Calculated properties

* thermal ALD of Cu on Cu(111) using Cu(dmap)2 followed by NH3 and then H2, doses: 10 Pa for 2 s then 100 Pa for 10 s then 100 Pa for 10 s, with 5 s purges, dmap: 1-dimethylamino-2-propoxide: a mean-field microkinetic model on r2SCAN+rVV10//rev-vdW-DF2 (worse than guessing on published processes) (remark: this model missed its lab check; deposition by the precursor itself is probably false at low temperatures; the precursor already loosens a ligand as it lands; the model has no sink for the precursor's carbon, so any that stays limits growth; unlimited, CVD-like growth from an endless supply of gas) net Cu growth per cycle (300 °C) 82000 atoms/nm²